First-principles data

BN [F-43m, cubic], intrinsic Frank partial, Burgers vector 1/3⟨111⟩, line along ⟨110⟩, fault plane (111), lowest core structure found, dipole array with cores 12 Å apart
functional: r²SCAN
remark: not checked against measurements; the cell has little or no gap, so it may not be converged
shortest B-N bond (at the N core): 1.47 Å
longest B-N bond (at the N core): 1.82 Å
N-N bond length (at the N core): 1.47 Å